{"compound": "am-InGaZnO4", "system": "O atom (bonded to 1 In, 1 Ga and 1 Zn; 2.87 Å from the defect) at interstitial H (charge +1; as a hydroxyl; nearest metals In at 2.4 Å, Zn at 2.5 Å, Zn at 2.6 Å, In at 2.6 Å and Ga at 2.7 Å)", "method": "LAK on r²SCAN geometries", "remark": "such values missed their lab check; a learned potential made the glass", "oxygen-17 quadrupolar coupling C_Q [MHz]": 4.95}